First-principles data

HSE06 hybrid DFT predicts that Cd₂ZnBe₃Se₃Te₃ (space group P31m) has a theoretical bandgap energy of 2.34 eV.

DFT (PBEsol) gives ScTaO4 (space group Cmmm) a hole conductivity effective mass (directional harmonic mean) of 2.112 m0.

DFT-LDA predicts that Nb substituting for Hf in half-Heusler HfIrSb (space group F-43m) (1 in 16) (remark: doubtful: the moment doesn't fit the electron count, so bands are partly filled on this k-mesh) has a cell spin magnetic moment of 0.760 Bohr magnetons and a maximum atom-resolved spin moment of 0.357 Bohr magnetons.

DFT (PBEsol) predicts that Sc substituting for Hf in YHfGe (space group P4/nmm) (1 in 8) has a substitutional energy of -0.08 eV.

MACE-MPA-0 (machine-learned potential) predicts that Ta substituting for Cu in B2 PdCu (space group Pm-3m) (1 in 16) has a substitutional energy of -1.68 eV.

HSE06 hybrid DFT predicts that the point defect V_Br (q = 0) (next to 8 Br, 1 La, 1 Na and 2 Sr) in LaSrNaBr₆ (space group P3) (27-atom cell) has a theoretical largest E_g near the Fermi energy of 4.244 eV, a cell spin magnetic moment of 1 Bohr magnetons and a maximum atom-resolved spin moment of 0.340 Bohr magnetons.

HSE06 hybrid DFT gives the (100) surface of Rh2O3 (space group Pbcn) (7.2 Å film) a specific surface energy of 1.42 J/m^2.

WC predicts that the (11-20) surface of SrHOBr (space group P63mc) (4.1 Å film) has a specific surface energy of 0.49 J/m^2.

r2SCAN+D3(BJ) gives Bi substituting for Si in SiP2O7 (space group P21/c) (1 in 4) a substitutional energy of 7.40 eV.

HSE06 hybrid DFT predicts that the point defect Zn_Si (q = 0) (8-fold site) in ZnPt₄Sc₂Si₃ (space group P4̄m2) (30-atom cell) has a density of electronic states g(E) within roughly 0.4 eV on either side of the Fermi level of 0.444 states/eV per atom.

DFT (PBEsol) predicts that Sn₃In₃Au₃Pd (space group P3m1) has a C33 of 149.7 GPa, a C44 of 25.97 GPa, a ν (Hill average) of 0.373, a v_L (polycrystal) of 3.349 km s⁻¹, a polycrystalline transverse sound velocity of 1.506 km s⁻¹ and a Debye temperature derived from elastic moduli of 179.1 K.

PBEsol+DMFT gives the (110) surface of IrFe₄ (space group I4/m) (13.7 Å film) a largest local d moment surviving at long times in the paramagnet of 2.715 Bohr magnetons and a max. d-shell μ_inst of 2.882 Bohr magnetons.